First-principles data

At the DD-PBE0 on HSE06 geometries level, the B–Hf complex (B_Si–Hf_Si) in α-quartz silicon(IV) oxide (charge 0, spin 1/2, about C1 symmetry, nucleus: Si with 4 O at 1.60 to 1.65 Å, 3.02 Å from the atom with the most spin) (remark: the isotropic part lacks core polarization) shows an isotropic ²⁹Si hyperfine coupling a of 15.6 MHz and an axial ²⁹Si hyperfine coupling b (A∥ = a + 2b) of -0.45 MHz.
At the rev-vdW-DF2 level, subsurface interstitial N under the Ti(0001) surface (1.9 N atoms/nm², most stable site 2.15 to 4.3 Å deep) (remark: magnetic, but relaxed without spin) shows a largest displacement of a host atom of 0.10 Å and a strain energy of the host lattice of 0.07 eV.